Computed values

H-terminated Si(110), neutral Te atom on Si's site, surface cell area 1.25 nm²
functional: HSE06-D3(BJ)//r²SCAN+rVV10
remark: r2SCAN+rVV10 missed its lab check; its electronic state is in doubt
segregation energy from the sixth atomic layer to the top atomic layer, with that site's H gone to the gas as ½ H2 (negative if favourable): -1.32 eV